DFT results

Calculations on a surface O atom (bonded to 2 Al, and to Al of the adsorbate; accepting an H bond from O; level with the adsorbate-free surface's top heavy atom) beside reacted AlMe (turned into CH4Al (with H from the slab, on O)) on hydroxylated α-Al2O3(0001) slab carrying 15.3 bridging OH groups per square nanometer of surface (coverage 0.73 per nm²) with r2SCAN+rVV10 (remark: other products may be lower) yield an O-Al bond length (min) of 1.80 Å, a length of the longest oxygen–aluminum bond of 1.92 Å, a distance from surface O to the bonded Al atom of the adsorbate of 1.75 Å and a d(H···A) of the H-bond accepted from O of 2.15 Å.